Calculated properties

formula; space group; functional; volume [Å³ per atom]
Mn₃Cl₈ (manganese chloride); R3̄m; r2SCAN+rVV10; 22.6